{"formula": "VRu3Ir2", "sg": "P-62m", "xc": "r²SCAN", "net moment [μB/atom]": 0.0}
{"formula": "BaCuTeF", "sg": "P2_1/m", "xc": "r²SCAN", "net moment [μB/atom]": 0.0}
{"formula": "La2Zr2O5S2", "sg": "I4/mmm", "xc": "r²SCAN", "net moment [μB/atom]": 0.0}
{"formula": "Lu5Pd2Cu2", "sg": "I4/mmm", "xc": "r²SCAN", "net moment [μB/atom]": 0.0}
{"formula": "RbBaHf6N9", "sg": "P312", "xc": "r²SCAN", "net moment [μB/atom]": 0.0}
{"formula": "BaPb2F6", "sg": "Pnma", "xc": "r2SCAN+U", "net moment [μB/atom]": 0.0}
{"formula": "CsNb4O10", "sg": "Cm", "xc": "r²SCAN", "remark": "the magnetic order is undecided", "net moment [μB/atom]": 0.0}
{"formula": "K2SiTeO6", "sg": "R3", "xc": "r2SCAN+rVV10", "net moment [μB/atom]": 0.0}